First-principles data

When GaAlAs2 (P1) (ordered, space group P1) is calculated with GFN1-xTB (tight binding), the energy relative to the Cm ordering is 0.443 meV per atom.